* surface step Ru(acac)2(CO)₂* → Ru(CH₃C(O)CHC(CH₂)O)(acac)(CO)₂* + H* on a slab of Ru(101̄5) carrying 5.9 preadsorbed Si atoms per nm², 1.69 nm² cell, acac: acetylacetonate: RPBE//rev-vdW-DF2 (remark: the clean surface was searched harder than the layer) energy of the transition state less that on the clean surface, both relative to the gas 0.83 eV
* CH₃CH₂I* → C₂H₅* + I* on Ir(111) with 1.9 hfac ligands per nm² preadsorbed, 1.61 nm² cell, hfac: hexafluoroacetylacetonate: optB88-vdW//rev-vdW-DF2 (remark: the same calculation in rev-vdW-DF2 missed its lab check on clean surfaces' barriers; the clean surface's cell may differ in width; further bonds break past the saddle) energy of the transition state less that on the clean surface, both relative to the gas -0.07 eV
* dissociation of adsorbed CH₃CH₂OH into adsorbed CH₂CH₂OH and H on Cl-precovered Mo(110) (8.9 Cl atoms per nm²), 1.12 nm² cell: r2SCAN+rVV10//rev-vdW-DF2 (remark: the same calculation in rev-vdW-DF2 missed its lab check on clean surfaces' barriers; the layer rearranges into a higher form than its reference, and a lower one may exist; it binds differently on the clean surface) energy of the transition state less that on the clean surface, both relative to the gas 1.82 eV